First-principles data

formula & symmetry & functional & result \\
\hline
rhombohedral Mg2Ir3Ge2 & R-3m & r2SCAN & resistivity times mean free path along worst axis 45.4 ×10⁻¹⁶ Ω m² \\
hexagonal CeNiP & P63/mmc & r2SCAN & resistivity times mean free path along worst axis 98.2 ×10⁻¹⁶ Ω m²; spin polarisation of current -40 % \\
tetragonal BaMgGaGe2 & I-4m2 & r2SCAN & resistivity times mean free path along worst axis 33.1 ×10⁻¹⁶ Ω m² \\
monoclinic Y6P2NS3 & C2/m & r2SCAN & resistivity times mean free path along worst axis 27.5 ×10⁻¹⁶ Ω m² \\
orthorhombic Ca2RhIr4B4 & Fmmm & r2SCAN & resistivity times mean free path along worst axis 23.0 ×10⁻¹⁶ Ω m² \\
tetragonal Fe2Ir6Zn & P42/mnm & r2SCAN & resistivity times mean free path along worst axis 16.9 ×10⁻¹⁶ Ω m²; spin polarisation of current -9 % \\
tetragonal Sr2PdAg3In4 & P-4m2 & r2SCAN & resistivity times mean free path along worst axis 27.3 ×10⁻¹⁶ Ω m² \\
orthorhombic ordered PtIn0.5Ga1.5 & Pmc21 & r2SCAN & resistivity times mean free path along worst axis 18.8 ×10⁻¹⁶ Ω m² \\